monoclinic hafnia, substitutional W on the Hf site adjacent to substitutional Mg on the Hf site, charge -2, spin 1, about C1 symmetry, nucleus: O with 2 Hf at 2.04 to 2.09 Å and 1 W at 2.06 Å, 2.06 Å from the atom with the most spin by PBEsol on HSE06 geometries -> ¹⁷O hyperfine coupling (A_xx + A_yy + A_zz)/3 2.90 MHz, ¹⁷O dipolar hyperfine coupling T (A∥ = a_iso + 2T) -2.60 MHz, ¹⁷O quadrupolar coupling constant C_Q -2.66 MHz, atomic spin population (Voronoi partitioning) 0.089 electrons
gallium(III) nitride, substitutional Re on the Ga site, charge state +2, 2 unpaired electrons, free-carrier scattering neglected, defect concentration 1 × 10²⁰ cm⁻³, directionally averaged by r2SCAN + T-matrix and Boltzmann transport (remark: this method missed its lab check on dopants that give free carriers; the defect's scattering is probably a little low; leaves out scattering by the defect's spin or reorientation) -> 200 K lattice thermal conductivity 126 W/mK, 400 K lattice thermal conductivity 72.4 W/mK, 600 K lattice thermal conductivity 54.0 W/mK
gas-phase reaction Hf(CH3O)(MeCp)2(CH3) + cyclo[CH2SiH2CH2SiH2] → Hf(CH2SiH2CH2SiH2OCH3)(MeCp)2(CH3), second reactant: a molecular model of a carbosilane ring of two Si; surface modeled: a low-k organosilicate by PBE0-D3(BJ)//ωB97X-D3(BJ) (remark: not checked against measurements) -> enthalpy change of the reaction at 298 K -44.5 kJ mol⁻¹
amorphous InGaZnO_x (In/Ga/Zn molar ratio 3/1/1), O atom (bonded to 2 In and 1 Ga; 3.50 Å from the defect) at interstitial H (charge -1; as a hydroxyl; nearest metals Ga at 2.4 Å, Ga at 2.4 Å, In at 3.0 Å, In at 3.0 Å and Zn at 3.3 Å) by HSE06 on r2SCAN geometries (remark: such values missed their lab check; a learned potential made the glass; metals trap two of the electrons, and in HSE06 such forms are almost never as stable as charge +1; includes a lasting rearrangement of the glass) -> ¹⁷O quadrupole coupling constant (C_Q) 5.74 MHz